{"formula": "MgRh2Pb", "sg": "Fm-3m, No. 225", "xc": "r²SCAN", "net magnetic moment [μB/atom]": 0.00}
{"formula": "CsCoO2", "sg": "F-43m", "xc": "r2SCAN+U", "net magnetic moment [μB/atom]": 0.25}
{"formula": "TaVW2", "sg": "Immm, No. 71", "xc": "r²SCAN", "net magnetic moment [μB/atom]": 0.00}
{"formula": "Hf3Pt", "sg": "Cmcm, No. 63", "xc": "PBE", "net magnetic moment [μB/atom]": 0.00}
{"formula": "CuScSnSe3", "sg": "Ama2, No. 40", "xc": "r²SCAN", "net magnetic moment [μB/atom]": 0.00}
{"formula": "TlBi2", "sg": "P63/mmc, No. 194", "xc": "r²SCAN", "net magnetic moment [μB/atom]": 0.00}
{"formula": "V2BeH6", "sg": "Immm, No. 71", "xc": "r²SCAN", "net magnetic moment [μB/atom]": 0.00}
{"formula": "CsVMo2O8", "sg": "P-3m1, No. 164", "xc": "r2SCAN+U", "net magnetic moment [μB/atom]": 0.00}
{"formula": "Th2IrI2", "sg": "R-3m, No. 166", "xc": "r2SCAN+rVV10", "net magnetic moment [μB/atom]": 0.00}
{"formula": "Zr2Cu", "sg": "P63/mmc, No. 194", "xc": "r²SCAN", "net magnetic moment [μB/atom]": 0.48}
{"formula": "ScMn2Si2", "sg": "I4/mmm, No. 139", "xc": "r²SCAN", "net magnetic moment [μB/atom]": 0.00}
{"formula": "PbTe", "sg": "Pm-3m", "xc": "r2SCAN+rVV10", "net magnetic moment [μB/atom]": 0.00}
{"formula": "V5CoB12", "sg": "P6/mmm", "xc": "r²SCAN", "net magnetic moment [μB/atom]": 0.10}
{"formula": "Ba3Fe2RuO9", "sg": "R3m", "xc": "r²SCAN", "net magnetic moment [μB/atom]": 0.00}
{"formula": "Lu2Ni2In", "sg": "P4/mbm, No. 127", "xc": "r²SCAN", "net magnetic moment [μB/atom]": 0.00}
{"formula": "β-zirconium diiodide", "xc": "r2SCAN+rVV10", "net magnetic moment [μB/atom]": 0.00}
{"formula": "Hg2CdSe2Cl2", "sg": "I212121", "xc": "PBE", "net magnetic moment [μB/atom]": 0.00}
{"formula": "KAgPdBr6", "sg": "R3", "xc": "r2SCAN+rVV10", "net magnetic moment [μB/atom]": 0.00}
{"formula": "PHF2", "sg": "P-1, No. 2", "xc": "r2SCAN+D4", "net magnetic moment [μB/atom]": 0.00}
{"formula": "CaPb4Te5", "sg": "R-3m", "xc": "r2SCAN+rVV10", "net magnetic moment [μB/atom]": 0.00}
{"formula": "BaScS2Cl", "sg": "Pnma", "xc": "r2SCAN+rVV10", "net magnetic moment [μB/atom]": 0.00}
{"formula": "KBiFe2O5", "sg": "Pbcn, No. 60", "xc": "r2SCAN+rVV10", "net magnetic moment [μB/atom]": 0.00}
{"formula": "Mg2In2Se5", "sg": "P1", "xc": "r2SCAN+rVV10", "net magnetic moment [μB/atom]": 0.00}
{"formula": "perovskite RbVF3", "xc": "r2SCAN+U+rVV10", "net magnetic moment [μB/atom]": 0.00}
{"formula": "BeNiAlN2", "sg": "R3m, No. 160", "xc": "PBE", "net magnetic moment [μB/atom]": 0.08}
{"formula": "α-vanadium(IV) oxide sulfate", "xc": "r2SCAN+U+rVV10", "remark": "the magnetic order is undecided", "net magnetic moment [μB/atom]": 0.14}
{"formula": "CsZr2N3", "sg": "I4/mmm, No. 139", "xc": "PBE", "net magnetic moment [μB/atom]": 0.00}
{"formula": "LuFe2Ga2", "sg": "I4/mmm, No. 139", "xc": "r²SCAN", "remark": "the magnetic order is undecided", "net magnetic moment [μB/atom]": 0.88}
{"formula": "Na4SnSe4", "sg": "P-421c, No. 114", "xc": "PBE", "net magnetic moment [μB/atom]": 0.00}
{"formula": "Li4CuCl5", "sg": "C2/m", "xc": "PBEsol", "net magnetic moment [μB/atom]": 0.00}
{"formula": "Cs5At4Cl", "sg": "P4/mmm, No. 123", "xc": "r2SCAN+rVV10", "net magnetic moment [μB/atom]": 0.00}
{"formula": "BaCaCl4", "sg": "P2/c, No. 13", "xc": "r2SCAN+rVV10", "net magnetic moment [μB/atom]": 0.00}